First-principles data

Calculations on NdOF [No. 62] with r²SCAN yield a static k value of 15.5.